r2SCAN predicts that rhombohedral Ba3Pd7Al2 (space group R-3m) has a shortest Pd–Al bond length of 2.51 Å, a Pd–Pd nearest-neighbor distance of 2.84 Å, a shortest Ba–Al bond length of 3.34 Å and a shortest Ba–Pd bond length of 3.36 Å. r²SCAN+rVV10 gives C20H24Cd2Cl4N2O4 (space group P-1) a Pugh's ratio B/G of 2.12, a longitudinal sound velocity vL of 3.11 km s⁻¹, a transverse sound velocity of 1.68 km s⁻¹, an average sound velocity of 1.87 km s⁻¹, a Debye temp. of 252 K and a minimum lattice thermal conductivity of 0.74 W m-1 K-1. r²SCAN shifted to the HSE06 gap gives monoclinic AuCrSe4 (space group P2/m) a long-wavelength limit of the optical refractive index n∞ of 3.54, an optical permittivity ε_opt of 12.6, a refractive index n (λ = 589 nm) of 4.71, a long-wavelength birefringence of 0.497, an optical birefringence at 589 nm of 1.505 and a threshold energy for direct absorption of 1 per micrometer of 1.42 eV. r2SCAN gives La3Ni2Pt7 (space group R-3m) a magnetic moment at the Ni site of 0.59 μ_B. r²SCAN+rVV10 predicts that rhombohedral RhSiTe3 (space group R-3) has a Te 5p-band center vs. VBM (occupied states) of -3.06 eV. r2SCAN gives monoclinic Ba5Ir2 (space group C2/c) a Fermi-level density of states of 0.61 per eV per atom. r²SCAN+SOC predicts that cubic Ni21Pt2B6 (space group Fm-3m) has a μ_orb of Pt (spins ∥ a) of 0.036 μ_B. r2SCAN predicts that tetragonal Ta2Nb5W (space group I4/mmm) has a ΔHf of -0.01 eV per atom. r2SCAN predicts that orthorhombic HfTi2Sn (space group Cmcm) has a Ti–Ti nearest-neighbor distance of 2.81 Å, a shortest Ti–Sn bond length of 2.90 Å and a shortest Hf–Sn bond length of 2.91 Å. r²SCAN+U gives monoclinic Ag2FeTeO6 (space group P21/c) a N(EF) with SOC of 0.15 per eV per atom. r²SCAN+rVV10 shifted to the HSE06 gap predicts that tetragonal Cs2Sr2BiSb (space group P4mm) has a calculated onset–gap separation (E_onset − E_gap) of 0.45 eV, a threshold energy for direct absorption of 10 per micrometer of 2.29 eV, a direct optical absorption coefficient α at λ = 589 nm of 1.8 per μm and an ideal PCE at 0.5 μm absorber thickness (direct transitions only) of 17.6 %. r2SCAN gives monoclinic Sr2Ni2Ga3 (space group C2/m) a bulk modulus B of 67 GPa. r2SCAN predicts that tetragonal Ra3AlO5 (space group I4/mcm) has an average Ra Bader charge of 1.60 e, an average Al Bader charge of 2.53 e and an average O Bader charge of -1.47 e. r2SCAN gives monoclinic Y2Pt6Ga (space group C2/m) an ε2^inter(0.5 eV) of 47, an ε2^inter(0.75 eV) of 29, an ε2^inter(1 eV) of 30, an ε2^inter(1.25 eV) of 29, an ε2^inter(1.5 eV) of 32 and an ε2^inter(2 eV) of 25. HSE06 gives monoclinic KBa4Cl10 (space group C2/m) a largest sphere-integrated Cl moment magnitude of 0.41 μ_B. r2SCAN predicts that CaIrIn3 (space group Pnma) has a ρλ product along the least favorable axis of 33.8 ×10⁻¹⁶ Ω m².